Calculated properties

Within LDA on r2SCAN+rVV10 geometries, Y impurity replacing Hf at the 180° DW on (010) in the polar o-phase (Pca2_1) of Hf0.5Zr0.5O2 (with the tetragonal pattern kept and the polar layers in register, cations ordered in planes that alternate along c, at -1% biaxial strain across the polar axis, charge -1, defect at (0, 0, 0) of the non-polar parent's cell, one defect per 53 Å² of wall, wall moving with oxygen staying in its cation tetrahedron) (remark: not checked against measurements; the wall slides freely from some places; uncorrected for its images' field, which can attract the wall) is found to have an Ea for domain-wall motion past the defect (overall, easy direction) of 0.434 eV and an overall migration barrier of the domain wall past the defect in the harder direction of 0.533 eV.
Within HSE06 ΔSCF on r2SCAN+rVV10 geometries, a W atom (bonded to O and 4 Cl, and to O of the surface) of intact adsorbed WOCl4 on clean α-Al2O3(0001) surface (coverage 0.73 per nm²) (remark: not checked against measurements; partly dissociated, with a bond stretched by over 18%; at best metastable, as a reacted form is lower; a bond of the surface opens; less sure, as electrons probably drifted into a level that the hole pulls down; less sure for a transition metal in a compound) is found to have a ΔBE(W 4f7/2) vs. W bonded to O and 4 Cl in WOCl4(g) of -1.41 eV.
O at the Te position in ZnTe (zinc telluride) (F-43m, #216) (neutral, O relaxed off the site, 1e20 defects/cm³, 300 K, relaxation-time approximation) was studied in HSE06 (partly with r2SCAN force constants) + T-matrix and Boltzmann transport (remark: the same calculation in r2SCAN missed its lab check), where its phonon frequency f_50 at 50% of the accumulated κph equals 0.88 THz and its mean free path below which phonons carry 50% of the heat equals 210 nm.
In diffusing by the vacancy mechanism in TiSi2 (titanium disilicide) (Cmcm, #63) (on Si's site, paired with a vacancy of Si, axes a < c < b) was studied in PBEsol on r2SCAN geometries (remark: not checked against measurements; activation energies built on it missed their lab check), where its diffusion barrier along [100] equals 0.73 eV, its upper limit of the migration energy within the (010) plane equals 0.76 eV, its upper bound on the 3D migration barrier equals 2.26 eV and its peak energy of the highest impurity–vacancy exchange step, measured from the most strongly bound impurity–vacancy pair equals 0.30 eV.
Within rev-vdW-DF2, an ordered monolayer of the carboxylic acid C7H5F9O2 (R-COOH → RCOO* + ½ H2, R = 1H,1H,2H,2H-perfluorohexyl) on adsorbate-free Ag(111) surface (2.78 molecules per nm², 1 per cell) (remark: this kind of calculation missed its lab check; such changes were mostly too negative) is found to have a Φ_coated − Φ_uncoated of 1.18 eV.
The reaction H2S(g) → SH* + H* (dissociative adsorption; SH goes to the Ga atom and H to the Sb atom) at two bonded surface atoms (bare Ga and bare Sb) on clean GaSb(110) (1.58 nm² cell) was studied in r2SCAN+rVV10 (remark: not checked against measurements), where its E_ads before reaction (negative = bound) equals -0.78 eV and its product energy referenced to the separated reactants equals -0.77 eV.
Within HSE06 on r2SCAN geometries, a Zn atom (bonded to 4 O; 3.55 Å from the defect) at an O vacancy (charge +2; the missing O was bonded to 1 In, 1 Ga and 1 Zn; nearest metals Ga at 2.0 Å, Zn at 2.3 Å, In at 2.8 Å, Ga at 3.1 Å and Zn at 3.1 Å) in amorphous indium gallium zinc oxide with an atomic ratio of In:Ga:Zn = 1:4:1 (remark: such values missed their lab check; a learned potential made the glass; includes a lasting rearrangement of the glass; the sign means little, as η is near 1) is found to have a ⁶⁷Zn quadrupolar coupling constant C_Q of -20.9 MHz.
the reaction Ir(cod)(Cp)* → Ir(cyclo[CCH2CH2CHCHCH2CH2CH])(Cp)* + H* on Ir(211) precovered with 7.7 NH per nm² (1.82 nm² cell, cod: 1,5-cyclooctadiene) was studied in RPBE//rev-vdW-DF2 (remark: the clean surface was searched harder than the layer; it binds differently on the clean surface; the top lies below the separated reactants or products), where its TS energy shift, covered minus clean surface, gas-referenced equals 2.24 eV.
an extra Ir atom in amorphous GeO2 (charge 0, mean over cells) was studied in r2SCAN+rVV10 on r2SCAN geometries (remark: not checked against measurements; a learned potential made the glass), where its migration energy barrier to a distance of 10 Å, referenced to the lowest site equals 2.44 eV.
Ir_i in a-C:H with 36 at.% H (charge 0, mean over cells' lowest sites) was studied in PBEsol on r2SCAN geometries (remark: not checked against measurements; the glass is a bond-switching model; charge or spin leaves the guest in some cells), where its E_sol (ref. bulk Ir) equals 2.09 eV and its solution energy referenced to the isolated Ir atom equals -6.29 eV.
Within PBEsol ΔSCF on r2SCAN+rVV10 geometries, a C atom (in C4H12NSi; bonded to 3 H and Si; one of 2 alike) of reacted SiMe3(NMe2) (split into C4H12NSi (on C) and CH3 (on C)) on clean diamond C(100)(2×1), symmetric-dimer reconstruction (coverage 0.99 per nm²) (remark: its lab check passed, but had no case like this; other products may be lower) is found to have a BE(C 1s) relative to E_vac of the surface prior to adsorption (single-line experimental calibration) of 289.84 eV and a C 1s core-level shift with respect to the substrate line of -1.22 eV.
Within r2SCAN, zinc blende AlN co-doped with 8.33% Sr and 8.33% Hf on the cation sites (stress-free, one quasi-random Al40Sr4Hf4N48 cell) (remark: not checked against measurements) is found to have an a-axis lattice parameter of 4.507 Å.